First-principles data

Within the Bethe-Salpeter equation (on r2SCAN's bands), KYBeF₆ (No. 11) (gap: G0W0) is found to have an E_b^BSE (lowest singlet exciton) of 2.550 eV, an E(first bright exciton) − E(S_1) of 335 meV, an E(first non-dark singlet) − E(S_1) of 335 meV, a total oscillator strength per unit volume of the lowest-energy bright exciton of 0.25 per nm³, an oscillator strength of the first bright exciton along its strongest polarization direction of 0.7 per nm³ and a singlet–triplet energy gap ΔE_ST of 117.0 meV.

Sc₂TiO₅ (No. 36) was studied in the Bethe-Salpeter equation (on r2SCAN's bands), where its E_b^BSE (lowest singlet exciton) equals 0.959 eV, its E(first non-dark singlet) − E(S_1) equals 3 meV and its singlet–triplet energy gap ΔE_ST equals 186.9 meV.